At the TASK on r2SCAN geometries level, InAlP2 (P-4m2) with Ge on 3.12% of the In sites (3.4×10²⁰ cm⁻³) (ordered alloy, periodic array of neutral dopants, at the undoped r2SCAN lattice, no spin-orbit coupling) (remark: not checked against measurements) shows a calculated mean energy of the majority-spin Ge s level in the gap relative to the VBM of 1.88 eV, a calculated bottom of the majority-spin Ge s level in the gap above the valence band edge of 1.64 eV, a calculated maximum energy of the majority-spin Ge s-derived gap states above the VBM of 1.98 eV, a filling of the majority-spin germanium s level in the gap of 97 % and a Ge weight of the majority-spin Ge s gap level of 29 %.